DFT results

* trigonal Sn3P2Se6 (P-3): r2SCAN+rVV10 partial DOS of Sn 5s states at EF per eV and Sn atom 0.001, partial DOS of Sn 5p states at EF per eV and Sn atom 0.019, partial DOS of P 3p states at EF per eV and P atom 0.008, partial DOS of Se 4p states at EF per eV and Se atom 0.004
* tetragonal palladium tin telluride (Pd6SnTe2) (I4mm): r²SCAN E_f -0.4 eV/atom